Simulation summary

At the r2SCAN+D3(BJ)-ATM level, the (110) surface of Mg2NbPd3 in P4/mmm (8.2 Å film) shows a surface energy γ of 1.8 J m-2. According to AM05, Cu2 Ge3 Sr3 (1 1 0) in #63 (7.9 Å thick layer) (remark: doubtful: it includes the strain energy of another functional's geometry) has a surface energy γ of 1.0 J m-2.